{"compound": "LaMg₄Cu₂", "space_group": "P4₂/mnm, #136", "system": "(1 0 0) slab", "method": "r²SCAN", "electron work function [eV]": 3.1}
{"compound": "Y₃Co₂Ga₉", "space_group": "Immm, #71", "system": "(0 0 1) slab", "method": "r²SCAN", "electron work function [eV]": 3.7}
{"compound": "Ce₂InO₂", "space_group": "I4/mmm, #139", "system": "(0 0 1) slab", "method": "r²SCAN", "electron work function [eV]": 3.7}
{"compound": "Nb₅Mo", "space_group": "C2/m, #12", "system": "(1 0 -1) slab", "method": "r²SCAN", "electron work function [eV]": 3.8}
{"compound": "MnFe4Ga", "space_group": "P-1", "system": "(021) surface", "method": "r²SCAN", "electron work function [eV]": 4.6}
{"compound": "Zr₆ZnIn₅", "space_group": "Cmmm, #65", "system": "(1 3 2) slab", "method": "r²SCAN", "electron work function [eV]": 4.2}
{"compound": "Hf₄BN₂", "space_group": "Cmcm, #63", "system": "(0 2 3) slab", "method": "r²SCAN", "electron work function [eV]": 3.8}
{"compound": "CaAg₂Au", "space_group": "I4/mmm, #139", "system": "(1 1 2) slab", "method": "r²SCAN", "electron work function [eV]": 3.4}
{"compound": "Ba₂₄Sr₁₁ZrO₃₆", "space_group": "Pmmm, #47", "system": "(0 1 1) slab", "method": "r²SCAN", "electron work function [eV]": 2.2}
{"compound": "Th₂Ge", "space_group": "I4/mcm, #140", "system": "(3 1 0) slab", "method": "r2SCAN+rVV10", "electron work function [eV]": 3.4}
{"compound": "LiHg₃", "space_group": "P6₃/mmc, #194", "system": "(30-31) slab", "method": "r²SCAN", "electron work function [eV]": 4.0}
{"compound": "Zr₃As", "space_group": "P4₂/n, #86", "system": "(1 1 0) slab", "method": "r²SCAN", "electron work function [eV]": 3.1}
{"compound": "Y₂In", "space_group": "Pnma, #62", "system": "(0 1 1) slab", "method": "r²SCAN", "electron work function [eV]": 3.2}
{"compound": "La₂Ni₃Ir", "space_group": "R-3m, #166", "system": "(02-21) slab, no spin", "method": "r²SCAN", "electron work function [eV]": 2.7}
{"compound": "Ir4Al13", "space_group": "C2/m", "system": "(11-1) surface", "method": "r²SCAN", "electron work function [eV]": 4.2}
{"compound": "Fe₈Ga", "space_group": "R-3, #148", "system": "(10-10) slab", "method": "r²SCAN", "electron work function [eV]": 4.8}
{"compound": "ZrRuH₃", "space_group": "Pm-3m, #221", "system": "(1 1 0) slab", "method": "r2SCAN+rVV10", "electron work function [eV]": 3.7}
{"compound": "Fe5Pt", "space_group": "Cmmm", "system": "(100) surface", "method": "r²SCAN", "electron work function [eV]": 4.8}
{"compound": "NbRu₂Be", "space_group": "Fm-3m, #225", "system": "(3 1 1) slab", "method": "r²SCAN", "electron work function [eV]": 3.7}
{"compound": "Ir₃Si₂", "space_group": "P-3m1, #164", "system": "(10-13) slab", "method": "DFT-LDA", "electron work function [eV]": 5.3}
{"compound": "Ni₅GeP", "space_group": "P4/mmm, #123", "system": "(1 1 2) slab, no spin", "method": "GGA-PBEsol", "electron work function [eV]": 5.0}
{"compound": "CaNiGa₄", "space_group": "Cmcm, #63", "system": "(1 1 2) slab, no spin", "method": "r²SCAN", "electron work function [eV]": 4.0}
{"compound": "NbGaSi", "space_group": "Fdd2", "system": "(110) surface", "method": "r²SCAN", "electron work function [eV]": 4.4}
{"compound": "ZrNbN2", "space_group": "P63/mmc", "system": "(10-12) surface", "method": "r²SCAN", "electron work function [eV]": 3.5}
{"compound": "Cu₅Ge₂Se₇", "space_group": "C2, #5", "system": "(1 0 2) slab", "method": "r²SCAN", "electron work function [eV]": 5.3}
{"compound": "SrMg₅", "space_group": "P6₃/mmc, #194", "system": "(10-10) slab", "method": "r²SCAN", "electron work function [eV]": 3.4}
{"compound": "BaAg₄Ga₂", "space_group": "I4/mmm, #139", "system": "(3 1 0) slab", "method": "r²SCAN", "electron work function [eV]": 2.8}
{"compound": "MnFeAl", "space_group": "P4/nmm, #129", "system": "(1 1 0) slab", "method": "r²SCAN", "electron work function [eV]": 4.6}
{"compound": "Hf5MnRu4", "space_group": "P4/mmm", "system": "(110) surface", "method": "r²SCAN", "electron work function [eV]": 4.3}
{"compound": "Tm₃Mg₂Al", "space_group": "P-3m1, #164", "system": "(01-11) slab", "method": "r²SCAN", "electron work function [eV]": 3.4}
{"compound": "TiV₂C₂", "space_group": "Immm, #71", "system": "(0 1 1) slab", "method": "GGA-PBEsol", "electron work function [eV]": 3.5}
{"compound": "RuSb", "space_group": "Pnma", "system": "(011) surface", "method": "GGA-PBEsol", "electron work function [eV]": 4.7}